{"compound": "Ba2CoB2O6", "space_group": "C2/m", "system": "(100) surface, 8.3 Å film", "method": "DFT-r2SCAN", "remark": "not the ground state", "surface formation energy [J/m^2]": 0.73}
{"compound": "tetragonal Mg1 Mo1 Zr2", "space_group": "P4/mmm", "system": "neutral Mg vacancy, 32 atoms per supercell, pure elements as reference", "method": "GAM", "remark": "doubtful: it includes the strain energy of another functional's geometry", "formation enthalpy [eV]": 2.66}